DFT results

HSE06 (relaxed in HSE06) predicts that a water molecule taken up intact or as two OH groups by an amorphous oxide of indium, gallium and zinc in the atomic ratio 5:1:6 (remark: a learned potential made the glass; not checked against measurements, and a related check on crystals missed) has a standard deviation over sites beside voids of the energy as two hydroxyls less that as the whole molecule of 0.38 eV.
HSE06 (relaxed in HSE06) gives a single absorbed water molecule in amorphous InGaZnO4 (as H2O or 2 OH) (remark: a learned potential made the glass; not checked against measurements, and a related check on crystals missed) a standard deviation over sites beside voids of the energy as two hydroxyls less that as the whole molecule of 0.16 eV.
r2SCAN gives one added water molecule (whole or as two hydroxyls) in amorphous In-Zn oxide (In:Zn = 1:1) (remark: a learned potential made the glass; not checked against measurements, and a related check on crystals missed) a standard deviation over sites beside voids of the energy as two hydroxyls less that as the whole molecule of 0.43 eV.